Calculated properties

Compound  Symmetry  Functional  Average volume per atom [A^3/atom]
CrW<sub>3</sub>C<sub>2</sub>N<sub>2</sub>  Fmm2  DFT (PBEsol)  9.7
TlNaI<sub>2</sub>  P4/mmm  DFT (LDA)  32.2